DFT results

With rev-vdW-DF2, we obtain for the (110) surface plane of VIr<sub>2</sub>Zn [P4/mmm] (3.9 Å film) (remark: doubtful: it includes the strain energy of another functional's geometry) a surface energy per unit area of 2.70 J/m^2.